Simulation summary

formula & system & functional & remark & harmonic Gibbs free energy of adsorption at 10 Pa and 200 °C [eV] & harmonic Gibbs free energy of adsorption at 10 Pa and 300 °C [eV] & harmonic Gibbs free energy of adsorption at 10 Pa and 400 °C [eV] \\
\hline
BH₂OC(CH₃)(CHC(CH₃)(O)) on the (111) surface of molybdenum & - & r²SCAN+rVV10//rev-vdW-DF2 & the same calculation in rev-vdW-DF2 missed its lab check on binding energies & -2.19 & -1.89 & -1.59 \\
AlHCl₂/Al₃Sc(111) with mixed Al/Sc termination & - & RPBE//rev-vdW-DF2 & the same calculation in rev-vdW-DF2 missed its lab check on binding energies & 0.23 & 0.48 & 0.72 \\
WOI₃ adsorbed on Si-terminated t-WSi₂(112) & - & r²SCAN+rVV10//rev-vdW-DF2 & the same calculation in rev-vdW-DF2 missed its lab check on binding energies; the surface itself rearranges; some starts fell apart, so it may be short-lived & -2.51 & -2.19 & -1.88 \\
HCN on Al-terminated gamma-TiAl(110) & - & r²SCAN+rVV10//rev-vdW-DF2 & the same calculation in rev-vdW-DF2 missed its lab check on binding energies; the slab's lower magnetic state isn't used & -1.38 & -1.12 & -0.86 \\
chd adsorbed on Si-terminated C49-TiSi2(021) (axes a < c < b) & chd: 1,3-cyclohexadiene & r²SCAN+rVV10//rev-vdW-DF2 & the same calculation in rev-vdW-DF2 missed its lab check on binding energies & -0.21 & 0.08 & 0.35 \\
CO/NiAl(110) with mixed Al/Ni termination & - & optB88-vdW//rev-vdW-DF2 & the same calculation in rev-vdW-DF2 missed its lab check on binding energies & -0.09 & 0.14 & 0.36 \\
CH₃CH(CH₃)CH₂CH(CH₃)CH₃ on the (0001) surface of ruthenium & - & r²SCAN+rVV10//rev-vdW-DF2 & the same calculation in rev-vdW-DF2 missed its lab check on binding energies & 0.19 & 0.44 & 0.68 \\
SiBr₂ adsorbed on Si-terminated t-MoSi₂(112) & - & rev-vdW-DF2 & this method missed its lab check on binding energies & -0.86 & -0.60 & -0.33 \\
Al(N(CH₃)₂)2F on Al-terminated Al₃Ti(110) & - & RPBE//rev-vdW-DF2 & the same calculation in rev-vdW-DF2 missed its lab check on binding energies & 0.16 & 0.48 & 0.80 \\
CH₃NCH₂/CoSi(100) with mixed Co/Si termination & - & optB88-vdW//rev-vdW-DF2 & the same calculation in rev-vdW-DF2 missed its lab check on binding energies & -0.44 & -0.16 & 0.12 \\
CH3NH2 adsorbed on Si-terminated NiSi2(111) & - & rev-vdW-DF2 & this method missed its lab check on binding energies & 0.18 & 0.42 & 0.66 \\
SiH₃F adsorbed on the (110) facet of Mo₃Si with Si as the terminating layer & - & rev-vdW-DF2 & this method missed its lab check on binding energies & -0.30 & -0.05 & 0.21 \\
Al(CH3)2Cp adsorbed on Al-terminated θ-CuAl2(001) & - & rev-vdW-DF2 & this method missed its lab check on binding energies & 0.50 & 0.82 & 1.13 \\
Al(CH₃)₂I adsorbed on the (110) facet of Al₃Ta with Al as the terminating layer & - & optB88-vdW//rev-vdW-DF2 & the same calculation in rev-vdW-DF2 missed its lab check on binding energies; some starts fell apart, so it may be short-lived & -0.17 & 0.12 & 0.40 \\
IrF₅ on the Si-terminated IrSi(011) surface (axes b < a < c) & - & rev-vdW-DF2 & this method missed its lab check on binding energies; some starts fell apart, so it may be short-lived & -4.26 & -3.96 & -3.67 \\
Si-terminated TiSi(210) (lattice constants b < c < a) with adsorbed SiBr₄ & - & optB88-vdW//rev-vdW-DF2 & the same calculation in rev-vdW-DF2 missed its lab check on binding energies & 0.38 & 0.63 & 0.88 \\
N2 adsorbed on Si-terminated NbSi2(10-12) & - & rev-vdW-DF2 & this method missed its lab check on binding energies & 0.66 & 0.88 & 1.09 \\
Cu(P(CH3)3)Cp adsorbed on Cu(111) & - & optB88-vdW//rev-vdW-DF2 & the same calculation in rev-vdW-DF2 missed its lab check on binding energies & -0.06 & 0.21 & 0.48 \\
CH₃C(NH)NH₂/CoAl(110) with mixed Al/Co termination & - & rev-vdW-DF2 & this method missed its lab check on binding energies & -0.29 & 0.01 & 0.31 \\
tmeda adsorbed on Ni-terminated δ-Ni2Si(100) (axes b < a < c) & tmeda: tetramethylethylenediamine & r²SCAN+rVV10//rev-vdW-DF2 & the same calculation in rev-vdW-DF2 missed its lab check on binding energies & -1.22 & -0.92 & -0.61 \\
ZrF4 adsorbed on Si-terminated ZrSi2(021) (axes c < a < b) & - & optB88-vdW//rev-vdW-DF2 & the same calculation in rev-vdW-DF2 missed its lab check on binding energies & 0.09 & 0.36 & 0.62 \\
SiCl₂(CH₃)₂ on the (111) surface of nickel & - & rev-vdW-DF2 & this method missed its lab check on binding energies & 0.66 & 0.90 & 1.14 \\
BH₃ on the (110) surface of tungsten & - & rev-vdW-DF2 & this method missed its lab check on binding energies & -1.94 & -1.69 & -1.44 \\
MeCpH adsorbed on Rh(211) & MeCpH: 1-methylcyclopentadiene & rev-vdW-DF2 & this method missed its lab check on binding energies & -1.48 & -1.19 & -0.90 \\
CH₃CH₂CH₂CH₃/IrAl(110) with mixed Al/Ir termination & - & rev-vdW-DF2 & this method missed its lab check on binding energies & 0.69 & 0.92 & 1.15 \\
Al(Me-amd)(CH₃)₂ on the Al/Rh-terminated RhAl(110) surface & Me-amd: N,N'-dimethylacetamidinate & rev-vdW-DF2 & this method missed its lab check on binding energies & 0.03 & 0.38 & 0.72 \\
SiCl₂I₂ on the Si-terminated PtSi(011) surface (axes b < a < c) & - & r²SCAN+rVV10//rev-vdW-DF2 & the same calculation in rev-vdW-DF2 missed its lab check on binding energies; a pose with a barely broken bond is lower; some starts fell apart, so it may be short-lived & 0.70 & 0.96 & 1.22 \\
adsorbed cyclic C(CH₂CH₃)(SiH₃)CHCHCHCH on the CoSi₂(110) surface exposing both Co and Si & - & r²SCAN+rVV10//rev-vdW-DF2 & the same calculation in rev-vdW-DF2 missed its lab check on binding energies & -0.53 & -0.23 & 0.07 \\
MoH2Cp2 adsorbed on Mo/N-terminated β-Mo2N(001) & - & r²SCAN+rVV10//rev-vdW-DF2 & the same calculation in rev-vdW-DF2 missed its lab check on binding energies & -2.94 & -2.64 & -2.35 \\
CH₂C(OH)CHCO on the (111) surface of platinum & - & r²SCAN+rVV10//rev-vdW-DF2 & the same calculation in rev-vdW-DF2 missed its lab check on binding energies & -1.86 & -1.54 & -1.23 \\
CO on the (111) surface of iridium & - & r²SCAN+rVV10//rev-vdW-DF2 & the same calculation in rev-vdW-DF2 missed its lab check on binding energies & -1.25 & -1.02 & -0.79 \\
Al(CH₃)F₂ adsorbed on the (100) facet of RuAl with Al as the terminating layer & - & RPBE//rev-vdW-DF2 & the same calculation in rev-vdW-DF2 missed its lab check on binding energies & -0.36 & -0.09 & 0.19 \\